At the r²SCAN level, InN (P63mc) with Te on 1.39% of the N sites (4.5×10²⁰ cm⁻³) (periodic array of neutral dopants, at the undoped r2SCAN lattice, no spin-orbit coupling) (remark: the same calculation in HSE06 missed its lab check) shows a rise of the absorption edge (undoped host with as many electrons in jellium) of 1.351 eV, an optical effective mass (undoped host with as many electrons in jellium) of 0.334 m_e and a unscreened plasma energy (undoped host with as many electrons in jellium) of 1.36 eV.

According to HSE06 on r2SCAN geometries, 1.4×10²¹ cm⁻³ Zn-doped GaAlAs2 (P-4m2 host, Ga-site dopant fraction 12.5%) (ordered alloy supercell, periodic charge-neutral doping, pristine r2SCAN lattice constants, SOC not included) (remark: this method missed its lab check) has a rise of the absorption edge (undoped host with as many holes in rigid bands) of 0.389 eV, an optical effective mass (undoped host with as many holes in rigid bands) of 0.494 m_e and a unscreened plasma energy (undoped host with as many holes in rigid bands) of 1.95 eV.

According to TASK on r2SCAN+rVV10 geometries, γ-InSe (R3m) with Cd on 6.25% of the In sites (1.1×10²¹ cm⁻³) (bulk layered crystal, periodic array of neutral dopants, site beside 3 Se and 1 In (in its layer's lower half, along z), at the undoped r2SCAN+rVV10 lattice, site symmetry 3m, no spin-orbit coupling) (remark: the same calculation in HSE06 missed its lab check; another form is close in energy, and other methods may prefer it) has a rise of the absorption edge (undoped host with as many holes in rigid bands) of 0.894 eV, an optical effective mass (undoped host with as many holes in rigid bands) of 0.694 m_e and a unscreened plasma energy (undoped host with as many holes in rigid bands) of 1.45 eV.

According to HSE06 on r2SCAN geometries, Zn2SnO4 (P4122) with Ce on 12.5% of the Zn sites (3.1×10²¹ cm⁻³) (periodic array of neutral dopants, site beside 4 O, at the undoped r2SCAN lattice, no spin-orbit coupling) (remark: this method missed its lab check) has a rise of the absorption edge (undoped host with as many electrons in rigid bands) of 1.940 eV, an optical effective mass (undoped host with as many electrons in rigid bands) of 0.567 m_e and a unscreened plasma energy (undoped host with as many electrons in rigid bands) of 2.74 eV.

According to r²SCAN, bulk CdTe (F-43m) in which 3.12% of the cadmium sites are occupied by sodium (impurity density 4.5×10²⁰ cm⁻³) (periodic doping, neutral charge state, lattice vectors held at pristine r2SCAN+rVV10 values, SOC off) (remark: the same calculation in HSE06 missed its lab check) has a rise of the absorption edge of 0.289 eV, an optical effective mass of the holes of 0.651 m_e and a unscreened plasma energy of 0.978 eV.

At the r²SCAN level, Ge (Fd-3m) with Zn on 1.56% of the Ge sites (6.8×10²⁰ cm⁻³) (periodic array of neutral dopants, at the undoped r2SCAN lattice, no spin-orbit coupling, conduction band edge taken at L) (remark: the same calculation in HSE06 missed its lab check; the Fermi level is uncertain) shows a rise of the absorption edge of 0.800 eV.

According to TASK on r2SCAN geometries, bulk ZnSe (F-43m) in which 1.56% of the selenium sites are occupied by phosphorus (impurity density 3.4×10²⁰ cm⁻³) (periodic neutral impurities, r2SCAN lattice of the undoped host, spin-orbit coupling neglected) (remark: the same calculation in HSE06 missed its lab check) has a rise of the absorption edge (undoped host with as many holes in rigid bands) of 0.172 eV, an optical effective mass (undoped host with as many holes in rigid bands) of 0.680 m_e and a unscreened plasma energy (undoped host with as many holes in rigid bands) of 0.834 eV.

At the r²SCAN level, Si-doped GaAlAs2 (P-4m2, 3.12% of Al sites substituted, 3.4×10²⁰ cm⁻³) (ordered alloy supercell, periodic charge-neutral doping, pristine r2SCAN lattice constants, SOC not included) (remark: the same calculation in HSE06 missed its lab check; the sampled k-points may miss some valleys) shows a rise of the absorption edge (undoped host with as many electrons in jellium) of 0.309 eV, an optical effective mass (undoped host with as many electrons in jellium) of 0.276 m_e and a unscreened plasma energy (undoped host with as many electrons in jellium) of 1.31 eV.

At the r²SCAN level, Zn2SnO4 (P4122) with W at 1.5×10²¹ cm⁻³ on 6.25% of Zn sites (neutral dopant in a periodic supercell, site coordinated by 6 O, undoped r2SCAN lattice parameters, site symmetry 2, without SOC) (remark: the same calculation in HSE06 missed its lab check) shows a rise of the absorption edge (undoped host with as many electrons in rigid bands) of 1.375 eV, an optical effective mass (undoped host with as many electrons in rigid bands) of 0.471 m_e and a unscreened plasma energy (undoped host with as many electrons in rigid bands) of 2.13 eV.

At the HSE06 on r2SCAN geometries level, bulk CdTe (F-43m) in which 6.25% of the tellurium sites are occupied by chlorine (impurity density 9.0×10²⁰ cm⁻³) (periodic doping, neutral charge state, lattice vectors held at pristine r2SCAN+rVV10 values, SOC off) (remark: this method missed its lab check) shows a rise of the absorption edge (undoped host with as many electrons in rigid bands) of 1.327 eV, an optical effective mass (undoped host with as many electrons in rigid bands) of 0.359 m_e and a unscreened plasma energy (undoped host with as many electrons in rigid bands) of 1.86 eV.

At the r²SCAN level, bulk CdTe (F-43m) in which 1.56% of the tellurium sites are occupied by arsenic (impurity density 2.3×10²⁰ cm⁻³) (periodic doping, neutral charge state, lattice vectors held at pristine r2SCAN+rVV10 values, SOC off) (remark: the same calculation in HSE06 missed its lab check) shows a rise of the absorption edge (undoped host with as many holes in rigid bands) of 0.161 eV, an optical effective mass (undoped host with as many holes in rigid bands) of 0.599 m_e and a unscreened plasma energy (undoped host with as many holes in rigid bands) of 0.721 eV.

According to TASK on r2SCAN geometries, InGaZnO4 (space group R3m) with 4% Nb substitution on the Ga sublattice (4.9×10²⁰ cm⁻³) (crystal with separate Ga and Zn layers, neutral dopants in a periodic supercell, undoped r2SCAN lattice parameters, Cs site symmetry, without SOC) (remark: the same calculation in HSE06 missed its lab check) has a rise of the absorption edge (undoped host with as many electrons in rigid bands) of 1.058 eV, an optical effective mass (undoped host with as many electrons in rigid bands) of 0.424 m_e and a unscreened plasma energy (undoped host with as many electrons in rigid bands) of 1.79 eV.

At the HSE06 on r2SCAN geometries level, Zn2SnO4 (P4122) with Al at 3.1×10²¹ cm⁻³ on 12.5% of Zn sites (periodic supercell, dopant charge state q = 0, site next to 6 O, undoped r2SCAN cell parameters, SOC not included) (remark: this method missed its lab check) shows a rise of the absorption edge (undoped host with as many electrons in rigid bands) of 1.940 eV, an optical effective mass (undoped host with as many electrons in rigid bands) of 0.567 m_e and a unscreened plasma energy (undoped host with as many electrons in rigid bands) of 2.74 eV.

At the TASK on r2SCAN geometries level, Zn2SnO4 (P4122) with Ta at 1.5×10²¹ cm⁻³ on 12.5% of Sn sites (periodic neutral impurities, r2SCAN lattice of the undoped host, spin-orbit coupling neglected) (remark: the same calculation in HSE06 missed its lab check) shows a rise of the absorption edge (undoped host with as many electrons in rigid bands) of 1.284 eV, an optical effective mass (undoped host with as many electrons in rigid bands) of 0.487 m_e and a unscreened plasma energy (undoped host with as many electrons in rigid bands) of 2.09 eV.

According to r²SCAN, InGaZnO4:I (R3m, 2.78% substitution on the O site, [I] = 1.4×10²¹ cm⁻³) (Ga and Zn in separate layers, periodic neutral dopants, site beside 1 Ga and 3 Zn, undoped r2SCAN lattice, no SOC) (remark: the same calculation in HSE06 missed its lab check) has a rise of the absorption edge (undoped host with as many electrons in rigid bands) of 1.350 eV, an optical effective mass (undoped host with as many electrons in rigid bands) of 0.467 m_e and a unscreened plasma energy (undoped host with as many electrons in rigid bands) of 2.01 eV.

According to TASK on r2SCAN geometries, Mo-doped ZnO (P63mc, 6.25% of Zn sites substituted, 2.6×10²¹ cm⁻³) (periodic charge-neutral dopants, lattice of the undoped crystal from r2SCAN, site point group m, no spin-orbit coupling) (remark: the same calculation in HSE06 missed its lab check; another form is close in energy, and other methods may prefer it; dopant states pin the Fermi level, so the carrier count is an estimate) has a rise of the absorption edge (undoped host with as many electrons in rigid bands) of 1.694 eV, an optical effective mass (undoped host with as many electrons in rigid bands) of 0.522 m_e and a unscreened plasma energy (undoped host with as many electrons in rigid bands) of 2.30 eV.

According to r²SCAN, Ce-substituted beta-Ga2O3 (C2/m, Ga-site fraction 1.67%, dopant concentration 6.3×10²⁰ cm⁻³) (periodic supercell, dopant charge state q = 0, site next to 6 O, undoped r2SCAN cell parameters, SOC not included) (remark: the same calculation in HSE06 missed its lab check; dopant states pin the Fermi level, so the carrier count is an estimate) has a rise of the absorption edge (undoped host with as many electrons in rigid bands) of 0.404 eV, an optical effective mass (undoped host with as many electrons in rigid bands) of 0.318 m_e and a unscreened plasma energy (undoped host with as many electrons in rigid bands) of 0.878 eV.

At the TASK on r2SCAN geometries level, substitutionally Sb-doped MgZnO2 (Pmc21), Sb_Mg on 3.12% of the Mg sites, 6.6×10²⁰ cm⁻³ (ordered alloy supercell, periodic charge-neutral doping, pristine r2SCAN lattice constants, SOC not included) (remark: the same calculation in HSE06 missed its lab check) shows a rise of the absorption edge (undoped host with as many electrons in rigid bands) of 0.695 eV, an optical effective mass (undoped host with as many electrons in rigid bands) of 0.459 m_e and a unscreened plasma energy (undoped host with as many electrons in rigid bands) of 1.41 eV.

At the r²SCAN level, bulk InSb (F-43m) in which 6.25% of the antimony sites are occupied by germanium (impurity density 9.0×10²⁰ cm⁻³) (periodic doping, neutral charge state, lattice vectors held at pristine r2SCAN+rVV10 values, SOC off) (remark: the same calculation in HSE06 missed its lab check) shows a rise of the absorption edge of 0.546 eV, an optical effective mass of the holes of 0.397 m_e and a unscreened plasma energy of 1.77 eV.

According to LAK on r2SCAN geometries, ZnSe (space group F-43m) doped with I to 1.4×10²¹ cm⁻³ (6.25% substitution of Se) (periodic neutral impurities, r2SCAN lattice of the undoped host, spin-orbit coupling neglected) (remark: the same calculation in HSE06 missed its lab check) has a rise of the absorption edge (undoped host with as many electrons in rigid bands) of 1.385 eV, an optical effective mass (undoped host with as many electrons in rigid bands) of 0.412 m_e and a unscreened plasma energy (undoped host with as many electrons in rigid bands) of 2.14 eV.

At the r²SCAN level, O-doped AlN (P63mc, 2.78% of N sites substituted, 1.3×10²¹ cm⁻³) (periodic neutral impurities, r2SCAN lattice of the undoped host, spin-orbit coupling neglected) (remark: the same calculation in HSE06 missed its lab check) shows a rise of the absorption edge (undoped host with as many electrons in rigid bands) of 0.957 eV, an optical effective mass (undoped host with as many electrons in rigid bands) of 0.498 m_e and a unscreened plasma energy (undoped host with as many electrons in rigid bands) of 1.92 eV.

According to HSE06 on r2SCAN geometries, GaSb (space group F-43m) doped with Te to 1.1×10²¹ cm⁻³ (6.25% substitution of Sb) (periodic doping, neutral charge state, lattice vectors held at pristine r2SCAN+rVV10 values, SOC off) (remark: this method missed its lab check) has a rise of the absorption edge (undoped host with as many electrons in rigid bands) of 0.681 eV, an optical effective mass (undoped host with as many electrons in rigid bands) of 0.203 m_e and a unscreened plasma energy (undoped host with as many electrons in rigid bands) of 2.73 eV.